Q: What does QSGW give for tetragonal BeCdO2 (I-42d) (at 6 GPa)?
A: The calculated electronic band gap is 4.15 eV.

Q: What does RS-DDH give for Rb2LiIrBr6 (P-3m1)?
A: The calculated lowest direct bandgap is 4.252 eV.